Computed values

Formula, Case, Theory, Remark, Barrier for the same area of wall without the defect [eV]
substitutional yttrium at the Hf site in the 180° polarization domain wall lying on (010) in Pca2_1 HfO₂, "with the tetragonal pattern kept and the polar layers in register, at -2% biaxial strain across the polar axis, charge -1, defect at (0, 0, 0) of the non-polar parent's cell, one defect per 52 Å² of wall, wall moving with oxygen staying in its cation tetrahedron", HSE06 on r²SCAN+rVV10 geometries, not checked against measurements, 0.136
substitutional phosphorus at the Hf site in the 180° polarization domain wall lying on (010) in Pca2_1 Hf₀.₅Zr₀.₅O₂, "with the tetragonal pattern reversed and the polar layers in register, which is locally Pbca, cations ordered in planes that alternate along c, charge +1, defect at (0, 0, 0) of the non-polar parent's cell, one defect per 53 Å² of wall, wall moving with oxygen crossing the cation plane", HSE06 on r²SCAN+rVV10 geometries, not checked against measurements, 0.849
Mg in place of Hf at the 180° domain wall on (100) in polar orthorhombic (Pca21) HfO2, "with the tetragonal pattern kept and the polar layers in register, charge -2, defect at (0, 0, 0) of the non-polar parent's cell, one defect per 51 Å² of wall, wall moving with oxygen staying in its cation tetrahedron", LDA on r²SCAN+rVV10 geometries, not checked against measurements; depends on the cell's width, 0.316
Sc in place of Zr at the 180° domain wall on (010) in polar orthorhombic (Pca21) ZrO2, "with the tetragonal pattern reversed and the polar layers in register, which is locally Pbca, charge -1, defect at (0, 0, 0) of the non-polar parent's cell, one defect per 54 Å² of wall, wall moving with oxygen crossing the cation plane", LDA on r²SCAN+rVV10 geometries, not checked against measurements, 0.690
O vacancy at the 180° domain wall on (010) in polar orthorhombic (Pca2₁) HfO₂, "with the tetragonal pattern kept and the polar layers in register, charge +1, defect at (0.25, 0.25, 0.25) of the non-polar parent's cell, 4-fold O site, one defect per 53 Å² of wall, wall moving with oxygen staying in its cation tetrahedron", LDA on r²SCAN+rVV10 geometries, "not checked against measurements; may be far too low, as this method favours a form midway through the step", 0.191
substitutional cerium at the Hf site in the 180° polarization domain wall lying on (010) in Pca2_1 Hf₀.₅Zr₀.₅O₂, "with the tetragonal pattern kept and the polar layers in register, cations ordered in planes that alternate along c, charge 0, defect at (0, 0, 0) of the non-polar parent's cell, one defect per 53 Å² of wall, wall moving with oxygen staying in its cation tetrahedron", LDA on r²SCAN+rVV10 geometries, "not checked against measurements; may be far too low, as this method favours a form midway through the step", 0.080
substitutional iron at the Hf site in the 180° polarization domain wall lying on (010) in Pca2_1 Hf₀.₅Zr₀.₅O₂, "with the tetragonal pattern reversed and the polar layers in register, which is locally Pbca, cations ordered in planes that alternate along c, charge -1, defect at (0, 0, 0) of the non-polar parent's cell, one defect per 53 Å² of wall, wall moving with oxygen crossing the cation plane", r²SCAN on r²SCAN+rVV10 geometries, not checked against measurements, 0.774